Computed values

Compound	System	Method	Remark	Initial-state O 1s core-level shift (CLS) from the mean O binding energy in the defect-free film [eV]	Initial-state O 1s core-level shift (CLS) from the same atom's binding energy in the pristine structure [eV]
melt-quenched amorphous InGaZnO4 (quench rate 270 K/ps)	O atom (bonded to 2 In, 1 Ga and 1 Zn; 2.70 Å from the defect) at interstitial H (charge -1; as H on metal; nearest metals Zn at 1.7 Å, In at 1.8 Å, Ga at 3.0 Å, Zn at 3.0 Å and Ga at 3.5 Å)	r²SCAN	not checked against measurements; a learned potential made the glass; usually not the lowest form at this charge; without the cell's charged background, about 0.2 eV higher per unit of positive charge; with the core hole its sign may differ	0.37	-0.18
non-crystalline In–Ga–Zn oxide with [In]:[Ga]:[Zn] = 2:1:1	O atom (bonded to 2 In, 1 Ga and 1 Zn; 2.53 Å from the defect) at an O vacancy (charge +2; the missing O was bonded to 2 In and 2 Zn; nearest metals Zn at 1.8 Å, Zn at 2.1 Å, In at 2.3 Å, In at 2.7 Å and Ga at 3.3 Å)	r²SCAN	not checked against measurements; a learned potential made the glass; includes a lasting rearrangement of the glass; without the cell's charged background, about 0.2 eV higher per unit of positive charge; with the core hole its sign may differ	0.33	0.07
a-Ga2O3	O atom (bonded to 3 Ga; 3.99 Å from the defect) at interstitial H (charge +1; as a hydroxyl; nearest metals Ga at 2.2 Å, Ga at 2.3 Å, Ga at 2.6 Å, Ga at 2.9 Å and Ga at 2.9 Å)	r²SCAN	not checked against measurements; a learned potential made the glass; includes a lasting rearrangement of the glass; without the cell's charged background, about 0.2 eV higher per unit of positive charge; with the core hole its sign may differ	0.16	0.06